DFT results

Calculations on Zn3S2Te (space group P3m1) with HSEsol yield a calculated direct band gap of 1.145 eV.

With PBEsol, we obtain for Zn4MgS5 (space group I-4m2) a volume of 20 Å3/atom.

With r2SCAN+rVV10, we obtain for Ta6RuCo (space group Pm-3) an E_form of -0.2 eV per atom.

With SevenNet-l3i5 (machine-learned potential), we obtain for YCuGa5 (space group P4/mmm) a softest optical mode frequency at q = 0 (negative if unstable) of 44.35 cm⁻¹.

Calculations on ZrRhPdCu (space group Pmmm) with PET-OMAD-S (machine-learned potential) yield a volume of 15 Å3/atom.

With HSE06, we obtain for GaAl4N5 (space group Immm) (-3% uniaxial strain along [010]) a calculated band gap of 4.6 eV.

Calculations on Sc2N (space group R-3m) with r2SCAN yield an ab-plane electron-phonon resistivity at 300 K of 34.94 μΩ·cm, a c-axis electron-phonon resistivity at 300 K of 124.2 μΩ·cm, a λ_e-ph of 0.334 and an electron mean free path at 300 K of 3.853 nm.

With HSE06, we obtain for Lu2N (space group R-3m) (remark: without LO-TO splitting) a highest Γ-point phonon frequency of 410 cm⁻¹.

Calculations on TlY2RbTe4 (space group P-6m2) with PBEsol yield a m_e* of 0.50 m_0.

Calculations on Rh2BaGeAs (space group I4mm) with rev-vdW-DF2 yield a volume of 22 Å3/atom.

Calculations on Ti3NbC2N2 (space group I4/mmm) with PET-OMAD-S (machine-learned potential) yield an E_form of -1.4 eV per atom.

With HSE06, we obtain for Cd2Be2SSe3 (space group P3m1) a calculated band gap of 2.1 eV.

Calculations on MgCsSb (space group P4/nmm) with LDA yield a m_e* of 0.25 m_0.

Calculations on N2SeS2O2 (space group C2/c) (under 1.5 GPa) with optB86b-vdW yield a calculated direct band gap of 1.355 eV.

Calculations on Zn4Ni3Hf (space group I4/mmm) with PBEsol yield a softest optical mode frequency at q = 0 (negative if unstable) of -43.12 cm⁻¹.

With HSE06, we obtain for Zn2SnSe2S2 (space group C2) an ω_max(Γ) of the simulation cell of 342.9 cm⁻¹ and a ΔE_mix vs. I-42m Zn2SnSe4 and I-42m Zn2SnS4 of 3.870 meV per atom.

With r2SCAN, we obtain for TiSi3C4 (space group P3m1) (uniaxially strained by +1.6% along [1-100]) an average lateral strain of -0.272 %.

Calculations on Zr3CN (space group R-3) with HSE06 yield an E_form of -1.1 eV per atom.

Calculations on Sc2Sr2O2S3 (space group C2/m) with r2SCAN yield a m_e* of 0.78 m_0.

Experimentally, unstrained HfS2 (hexagonal, P-3m1) has a = 3.64, c = 5.84 Å and a density of 6.03 g/cm³ (theoretical density). With r2SCAN+D3(BJ), we obtain for 1T-HfS2 (space group P-3m1) (+2.4% uniaxial strain along [1-100]) a length of lattice vector a of 3.682 angstrom, a lattice parameter c of 5.838 angstrom, a calculated density of 5.963 g/cm³, an average distance from each atom to its closest neighbor of 2.535 angstrom, a smallest first-neighbour distance of hafnium of 2.535 angstrom and a maximum distance from Hf to its first-shell neighbors of 2.557 angstrom.

With PBEsol, we obtain for WSbO4 (space group Pnc2) an E_form of -1.7 eV per atom.

Calculations on Sn5SSe2Te2 (space group I4mm) with HSE06 yield an E_form of -0.3 eV per atom.

With r2SCAN, we obtain for NbLuS4 (space group I41/a) a volume of 22 Å3/atom.

With r2SCAN+rVV10, we obtain for VTaGe (space group P4/nmm) an E_form of -0.4 eV per atom.